First-principles data

* CuNi4La2P3 (P-4m2): r2SCAN meta-GGA density of states at the Fermi level 0.48 per eV per atom
* GaCdEr (P-62m): r2SCAN meta-GGA volume per atom 21.4 Å³/atom
* SnCdNa2Br6 (R3): HSE06 hybrid DFT calculated minimum direct band gap 3.39 eV, calculated energy gap including spin-orbit interaction 3.02 eV, calculated min. direct gap (incl. SOC) 3.35 eV
* Bi2Y6Sb3Te (C2/m): r2SCAN+rVV10 shear elastic modulus 40.5 GPa, E 101 GPa, transverse contraction ratio 0.24, calculated density 6.66 g/cm^3, modulus of hydrostatic compression 64.5 GPa, A_U 1.1